With r2SCAN, we obtain for a dilute O dopant in VTiC2 (space group R-3m, #166) a C-site substitutional solution enthalpy of O of -3.89 eV, a ΔH_sol(O on C site) at saturation of 0.47 eV and a relaxation volume of O on the C site of 1.2 Å^3.

With r2SCAN, we obtain for a dilute O solute in Zr2Al3C4 (space group P63/mmc) a C-site substitutional solution enthalpy of O of -3.88 eV, a ΔH_sol(O on C site) at saturation of 1.54 eV and a relaxation volume of O on the C site of -1.4 Å^3.

Calculations on a dilute O dopant in AlTi3C2 (space group P6_3/mmc, #194) with r2SCAN yield a C-site substitutional solution enthalpy of O of -5.78 eV, a ΔH_sol(O on C site) at saturation of -0.26 eV and a relaxation volume of O on the C site of -2.4 Å^3.

Calculations on a dilute O solute in HfNb3C4 (space group Pm-3m) with LDA yield a C-site substitutional solution enthalpy of O of -3.78 eV, a ΔH_sol(O on C site) at saturation of 0.97 eV and a relaxation volume of O on the C site of 0.5 Å^3.

With r2SCAN, we obtain for a dilute O dopant in Ta5ZrC6 (space group C2/m, #12) a C-site substitutional solution enthalpy of O of -3.13 eV, a ΔH_sol(O on C site) at saturation of 1.56 eV and a relaxation volume of O on the C site of 1.3 Å^3.

Calculations on a dilute O solute in ScC (space group Pnma) with r2SCAN yield a C-site substitutional solution enthalpy of O of -4.41 eV, a ΔH_sol(O on C site) at saturation of 2.08 eV and a relaxation volume of O on the C site of 0.4 Å^3.

Calculations on a dilute O dopant in Nb2C (space group P-3m1, #164) with r2SCAN yield a C-site substitutional solution enthalpy of O of -3.84 eV, a ΔH_sol(O on C site) at saturation of 0.59 eV and a relaxation volume of O on the C site of -1.3 Å^3.